Computed values

When Sc8As3NS3 (space group R-3m) is calculated with DFT (r2SCAN), the reflectance dip wavelength is 670 nm and the minimum reflectance of the dip is 27 %.
When intermetallic LiSrMgAu2 (space group I-4m2) is calculated with DFT (r2SCAN), the reflectance dip wavelength is 700 nm and the minimum reflectance of the dip is 66 %.
We ran DFT (r2SCAN) on the tungsten aluminum germanide W2AlGe3 (space group P4mm) and found that its reflectance dip wavelength is 480 nm and its minimum reflectance of the dip is 45 %.
We ran DFT (r2SCAN) on SrLaMg10 (space group Pmmm) and found that its reflectance dip wavelength is 580 nm and its minimum reflectance of the dip is 67 %.
We ran DFT (r2SCAN) on Mg4AgGa2 (space group Cmmm) and found that its reflectance dip wavelength is 700 nm and its minimum reflectance of the dip is 67 %.
When intermetallic Zr3Cu2Ga4 (space group C2/m) is calculated with DFT (r2SCAN), the reflectance dip wavelength is 410 nm and the minimum reflectance of the dip is 42 %.
When intermetallic Tb5Mg24 (space group I-43m) is calculated with DFT (r2SCAN), the reflectance dip wavelength is 510 nm and the minimum reflectance of the dip is 66 %.
We ran DFT (r2SCAN) on TaV2Al (space group P4/mmm) and found that its reflectance dip wavelength is 450 nm and its minimum reflectance of the dip is 48 %.
When intermetallic Sc2MgIn5 (space group Amm2) is calculated with DFT (r2SCAN), the reflectance dip wavelength is 440 nm and the minimum reflectance of the dip is 55 %.
When the scandium cobalt iridium boride ScCo2IrB (space group P4/mmm) is calculated with DFT (r2SCAN), the reflectance dip wavelength is 420 nm and the minimum reflectance of the dip is 46 %.
When the indium zirconium sulfide InZrS2 (space group P-3m1) is calculated with DFT (r2SCAN), the reflectance dip wavelength is 610 nm and the minimum reflectance of the dip is 16 %.
When Cu6GaSi (space group Pmm2) is calculated with DFT (r2SCAN), the reflectance dip wavelength is 520 nm and the minimum reflectance of the dip is 33 %.
When intermetallic CuAg2Al6 (space group Immm) is calculated with DFT (r2SCAN), the reflectance dip wavelength is 620 nm and the minimum reflectance of the dip is 34 %.
We ran DFT (r2SCAN) on intermetallic CaCoZn2Ga (space group P4/mmm) and found that its reflectance dip wavelength is 480 nm and its minimum reflectance of the dip is 47 %.
We ran r2SCAN+rVV10 on the lanthanum bismuth selenide LaBiSe (space group I4/mmm) and found that its reflectance dip wavelength is 500 nm and its minimum reflectance of the dip is 29 %.
We ran DFT (r2SCAN) on the titanium niobium indium carbide TiNb3In2C2 (space group P3m1) and found that its reflectance dip wavelength is 630 nm and its minimum reflectance of the dip is 47 %.